Computed values

crystal	system	method	result
enol tautomer of hexafluoroacetylacetone adsorbed on a bare copper (100) surface	undissociated, 0.99 molecules/nm²	r2SCAN+rVV10	net QTAIM charge of the adsorbate -1.06 e; work function shift upon adsorption 0.36 eV
atomic Cl adsorbed on Rh(211) precovered with 3.7 P per nm²	1.07 nm² cell	rev-vdW-DF2	net atoms-in-molecules (AIM) charge of the adsorbate -0.39 e; adsorbate-induced work function change 0.12 eV; highest unscaled harmonic adsorbate frequency ω_max 258 cm^-1